compound; symmetry; case; method; remark; result
Sc2Ag2C; R-3m; -; r²SCAN+rVV10; -; electronic DOS in a window of about ±0.2 eV centered on the Fermi energy 0.395 states/eV per atom
rhombohedral ZrInSeS; R3m, No. 160; -; rev-vdW-DF2; -; electronic DOS in a window of about ±0.4 eV centered on the Fermi energy 0.420 states/eV per atom
KHg2AlS4; I222; (010) surface, 11.2 Å film; r²SCAN+D3(BJ)-ATM; -; γ_surf 0.28 J/m2
tetragonal Fe₃Co₂Ni₃(110) surface; P4mm, No. 99; 6.9 Å film; GAM; -; "electronic DOS in a window of about ±0.2 eV centered on the Fermi energy 1.131 states/eV per atom; spin polarization near E_F -69.76 %; max. atomic spin moment m_s 3.105 Bohr magnetons"
orthorhombic TiMo₃; Immm, No. 71; -; HSE06 hybrid DFT; -; mean atomic volume 15.4 Å³ per atom
trigonal Ni₃CuAl₆; P3m1, No. 156; -; mBEEF; doubtful: it includes the strain energy of another functional's geometry; formation energy from the elements -0.61 eV/atom
monoclinic BaAgBiTe₃(010) surface; P2₁/m, No. 11; 9.0 Å film; r2SCAN meta-GGA; -; γ_surf 0.38 J/m2
rhombohedral In₃Se₃S; R3̄m, No. 166; -; r2SCAN meta-GGA; -; formation energy from the elements -0.63 eV/atom